{"formula": "Re diffusion in bulk hcp Ru", "xc": "RPBE", "remark": "the same calculation in r2SCAN missed its lab check", "energy barrier for migration of the pair formed by Re on a Ru site and a Ru vacancy [eV]": 2.28}